Simulation summary

When lithium hexafluoroniobate (LiNbF6) [Fm-3m, No. 225] is calculated with r2SCAN, the formation energy is -3.40 eV atom⁻¹. We ran r2SCAN on Al2BaTe4 [P4/nbm, No. 125] and found that its formation energy is -1.09 eV atom⁻¹. We ran LDA on HfSnZr [P4/nmm, No. 129] (remark: doubtful: it includes the strain energy of another functional's geometry) and found that its formation energy is -0.46 eV atom⁻¹. When Ge5IrTi2 [C222, No. 21] is calculated with PET-OMat-S (machine-learned potential), the formation energy is -0.28 eV atom⁻¹.